Computed values

Crystal	Space group	Theory	Result
Pb5Se4Te	#187	r2SCAN	CBM effective mass 0.24 m_e
Zn3Hg3S4Te2	#156	PBEsol	ΔH_f -0.32 eV/atom